First-principles data

Formula & Space group & Method & Permittivity at 633 nm (ε1) & Permittivity at 633 nm (ε2) \\
\hline
PdNi$_3$La$_4$ & Pmm2, orthorhombic & r²SCAN & -2.0 & 21 \\
SnCu$_4$Ca$_2$Sb$_3$ & P$\bar{4}$m2, tetragonal & r²SCAN & 10 & 10 \\
C14 Laves phase Os$_2$Gd & - & r²SCAN & -4.1 & 34 \\
Hf2Zr & Cmcm & r²SCAN & 1.7 & 29 \\
Fe2CuAl & I4/mmm & r²SCAN & -6.7 & 16 \\
Ga$_2$Pt$_8$Nb & C2/m, monoclinic & r²SCAN & 7.3 & 34 \\
ZnCuIr & C2/m, monoclinic & r²SCAN & 0.29 & 21 \\
Zn$_2$Ag$_2$F$_7$ & Fd$\bar{3}$m, cubic & r²SCAN & 2.1 & 0.70 \\